Calculated properties

Task: estimate the r2SCAN+rVV10 result for Ti substituting for Al in GaAlSb2 (P-4m2, No. 115) (an ordered alloy).
Answer: nearest-neighbor Ti-Sb distance (charge state +1) 2.68 angstrom, distance of the Ti atom from the lattice site, charge +1 0.04 angstrom, nearest-neighbor Ti-Sb distance (charge state 0) 2.71 angstrom, distance of the Ti atom from the lattice site, charge 0 0.04 angstrom, nearest-neighbor Ti-Sb distance (charge state -1) 2.72 angstrom and distance of the Ti atom from the lattice site, charge -1 0.02 angstrom